First-principles data

According to PBE+D3, the (11-20) surface plane of CdHgSSe (space group R3m, #160) (8.6 Å thick film) has an electron affinity χ of 4.5 eV. At the PBE+D3(BJ) level, the (0001) surface plane of beta-silicon nitride (space group P63/m, #176) (7.3 Å thick film) shows an electron affinity χ of 4.0 eV. Experiment gives Si3N4 (amorphous) an electron affinity of 2 eV. According to PBEsol, the (110) surface of zinc-blende InP (space group F-43m) (8.4 Å film) has an electron affinity χ of 4.2 eV. In the lab, the (110) surface of InP (F-43m) shows an electron affinity of 4.38 eV (single crystal, (110) face, photoelectric threshold minus gap). According to PBEsol, the (010) surface plane of Bi3SbSe2Te4 (space group Cm, #8) (8.6 Å thick film) has an electron affinity χ of 4.3 eV. At the PBE level, the (11-20) surface of wurtzite BeO (space group P63mc) (10.8 Å film) shows an electron affinity χ of 0.3 eV. As measured, BeO (P63mc) has an electron affinity of 1.5 eV. At the PBEsol+D3(BJ) level, a sheet of Mg2BrCl3 (space group C2/m) (1 layer) shows an electron affinity χ of 2.4 eV. At the RPBE level, the (11-20) surface plane of PbCdSTe (space group R3m, #160) (4.3 Å thick film) shows an electron affinity χ of 3.0 eV. At the r²SCAN level, the (11-20) surface of GaAl4P5 (space group R3m) (3.9 Å film) shows an electron affinity χ of 3.7 eV. According to PBE, an isolated sheet of WO2 (tungsten dioxide) (space group R3m, #160) (layer count 4) has an electron affinity χ of 5.3 eV. At the HSE06@PBE level, the (100) surface plane of Ga2Al2P3Cl3 (space group C2, #5) (20.5 Å thick film) shows an electron affinity χ of 4.1 eV. According to r²SCAN, the (010) surface of BeZn2S2Se (space group Imm2) (5.6 Å film) has an electron affinity χ of 3.2 eV. At the HSE06@PBE level, an isolated sheet of BiSbSeTe2 (space group C2/m, #12) (layer count 3) shows an electron affinity χ of 4.4 eV. According to PBEsol, the (010) surface plane of TiSiN2O (space group Cc, #9) (11.6 Å thick film) has an electron affinity χ of 3.3 eV. At the PBE+D3(BJ) level, the (11-20) surface plane of InGaN2 (space group P3m1, #156) (5.0 Å thick film) shows an electron affinity χ of 4.6 eV. At the r²SCAN level, the (11-20) surface of InGaPSb (space group P3m1) (6.3 Å film) shows an electron affinity χ of 4.6 eV. According to r²SCAN, the (110) surface plane of SnPbS2 (space group P4/mmm, #123) (8.7 Å thick film) has an electron affinity χ of 3.4 eV. At the optB86b-vdW level, the (010) surface plane of TiSiO4 (titanium orthosilicate) (space group Pmn21, #31) (9.0 Å thick film) shows an electron affinity χ of 4.9 eV. At the HSE06 level, the (110) surface plane of c-boron nitride (7.6 Å thick film) shows an electron affinity χ of 3.6 eV. Measurements on BN (cubic, F-43m) find an electron affinity of -0.3 eV. According to PBE0@PBE, the (010) surface plane of monoclinic hafnium oxide (space group P21/c, #14) (7.8 Å thick film) has an electron affinity χ of 1.3 eV. Experimentally, HfO2 (phase not stated) has an electron affinity of 2.7 eV. At the LDA level, the (001) surface plane of ZnSiO3 (zinc metasilicate) (space group C2/m, #12) (11.0 Å thick film) shows an electron affinity χ of 5.1 eV. According to PBE0@PBE, the (001) surface plane of clinopyroxene magnesium metagermanate (10.2 Å thick film) has an electron affinity χ of 2.9 eV. According to HSE06@PBE, the (110) surface plane of B1 barium oxide (7.9 Å thick film) has an electron affinity χ of 1.0 eV. In experiments on BaO (Fm-3m), the electron affinity is 0.6 eV (approximate, oxide cathode, photoemission and absorption thresholds). At the WC level, the (110) surface plane of SnS (tin monosulfide) (space group Pnma, #62) (9.4 Å thick film) (remark: doubtful) shows an electron affinity χ of 4.3 eV. Experiment gives SnS (Pnma) an electron affinity of 3.65 eV (single crystal, 300 K, XPS and IPES). At the PBE level, the (010) surface plane of Nb2O5 (niobium pentoxide) (space group Pmmn, #59) (19.3 Å thick film) shows an electron affinity χ of 4.6 eV. As measured, Nb2O5 (phase not stated) has an electron affinity of 4.25 eV.